Formula, Space group, Case, Theory, Remark, Result
h-BN-type MgO, -, "Mg_i×, calculated in a cell of 32 atoms", GGA-PBE, doubtful, total magnetization of the cell 0.295 Bohr magnetons; maximum site-projected spin moment 0.004 Bohr magnetons
Hg3ZnSe2Te2, Cm, "(010) surface, 10.9-Å-thick slab", GGA-PBEsol, -, EA 4.53 eV
NaLaGa8, C2/m, "(010) surface, 6.6-Å-thick slab", GGA-PBE, -, average DOS within approximately ±0.2 eV of the Fermi level 0.467 states/eV per atom
HfVS4, P2/m, "isolated sheet, number of layers: 1", GGA-PBEsol, -, work function φ 5.92 eV